Simulation summary

With r²SCAN+rVV10, we obtain for the reaction As-Se + HF → As-F + H-Se of one molecule with one As-Se bond in glassy As2Se3 (in the activated complex for reaction at As in 3-fold Se coordination, cleaving a typical 2.4 Å bond to Se that links 2 As at an angle of 106°) (remark: a learned potential made the glass; the highest of 2 saddles; a higher saddle may lie on the way) a Bader charge on As at the site of attack of 1.01 e, a Bader charge of the leaving selenium of -0.07 e, a Bader charge of the molecule-derived F of -0.71 e and a Bader charge q(H) of the transferred atom of -0.05 e.